{"compound": "PtCu3", "space_group": "Pm-3m", "system": "Fuchs–Sondheimer p = 0, no grain-boundary scattering, averaged over orientations", "method": "RPBE + a Boltzmann size-effect model", "remark": "not checked against measurements; its bulk resistivity comes from a calculation that missed its lab check", "square-wire resistivity at 295 K (5 nm wide) [μΩ cm]": 22.3, "square-wire resistivity at 295 K (10 nm wide) [μΩ cm]": 13.0, "square-wire resistivity at 295 K (20 nm wide) [μΩ cm]": 8.27, "square-wire resistivity at 295 K (50 nm wide) [μΩ cm]": 5.35}